| Formula | Space group | Method | Remark | Formation enthalpy [eV atom⁻¹] | experiment |
|---|---|---|---|---|---|
| Li6 Mn1 O4 | P42/nmc | PBE+U | - | -2.1 | - |
| Ca1 Cl1 Mg1 P1 | R3m | PBE+D3(BJ) | - | -1.5 | - |
| C2 Nb1 V1 | R-3m | r2SCAN+rVV10 | doubtful: it includes the strain energy of another functional's geometry | -0.6 | - |
| Ca3 I8 Sn1 | P3m1 | DFT (LDA) | doubtful: it includes the strain energy of another functional's geometry | -1.7 | - |
| As2 Ga3 In4 P5 | R3m | DFT-PBEsol | - | -0.2 | - |
| ordered CoGe0.25Si0.75 | R3 | SevenNet-0 (machine-learned potential) | - | -0.5 | - |
| Cs2 I6 W1 | Fm-3m | DFT (LDA) | - | -1.1 | - |
| C5 Hf2 Nb3 | R-3m | MACE-MPA-0 (machine-learned potential) | - | -0.8 | - |
| O6 Sc1 Tl1 Zr2 | Amm2 | DFT-PBE | doubtful: it includes the strain energy of another functional's geometry | -2.8 | - |
| Cu6 Ni1 O4 | P21212 | PBE+U | - | -0.6 | - |
| Co2 F10 Mg1 Zn1 | C2 | LAK | doubtful: it includes the strain energy of another functional's geometry | -2.8 | - |
| La2ZrN2S2 | P-6m2 | DFT (LDA) | - | -1.6 | - |
| Re3 Se5 Te3 W1 | P3m1 | rVV10 | - | 0.0 | - |
| CaF2-type PtGa2 | - | DFT (r2SCAN) | - | -0.6 | - |
| RuAg | P-6m2 | RPBE | - | 0.6 | - |
| Ca1 F7 Fe1 Na2 | Ima2 | PBE+U | - | -3.2 | - |
| La1 O3 Ti1 | P3m1 | DFT-PBE | doubtful: it includes the strain energy of another functional's geometry | -2.8 | - |
| scheelite-type NaO4I | I41/a | revPBE | doubtful: it includes the strain energy of another functional's geometry | -0.4 | formation enthalpy = -429.3 kJ/mol (298.15 K) |
| Al1 Bi2 O6 Ru1 | P4/mmm | DFT (LDA) | doubtful: it includes the strain energy of another functional's geometry | -1.7 | - |
| In3B2N5 | R3m | r2SCAN+SOC | doubtful: it includes the strain energy of another functional's geometry | 0.1 | - |
| Al2 Ca1 O6 Ti1 | P4/mmm | AM05 | doubtful: it includes the strain energy of another functional's geometry | -2.8 | - |
| In4GaAl3N8 | P3m1 | BLYP | doubtful: it includes the strain energy of another functional's geometry | -0.6 | - |
| Li1 Nb1 Se3 | P4mm | DFT-PBE | doubtful: it relaxed to a cell whose proportions differ from the given one's by over 8% | -0.7 | - |
| Pb1 Se1 Te1 Zn1 | R3m | revPBE | doubtful: it relaxed to a cell whose proportions differ from the given one's by over 8% | -0.4 | - |